{"formula": "amorphous InGaZnO4 (cooled at 3 K/ps)", "case": "O atom (bonded to 1 In, 1 Ga and 1 Zn; 3.89 Å from the defect) at an O vacancy holding one H (charge +1; as H on metal; the missing O was bonded to 2 Ga and 1 Zn; nearest metals Ga at 1.7 Å, Zn at 1.8 Å, Ga at 2.1 Å, Zn at 3.6 Å and In at 3.6 Å)", "xc": "HSE06 on r²SCAN geometries", "remark": "such values missed their lab check; a learned potential made the glass; includes a lasting rearrangement of the glass", "¹⁷O quadrupolar coupling constant C_Q [MHz]": 5.13}